[DFT-PBEsol] V3Si2 in P4/mbm: density of states within about 0.2 eV of the Fermi energy = 0.908 states/eV per atom
[DFT-PBEsol] Ni2CuAl2 in P3m1, (11-20) surface, 4.0 Å film (remark: doubtful): density of states within about 0.2 eV of the Fermi energy = 0.627 states/eV per atom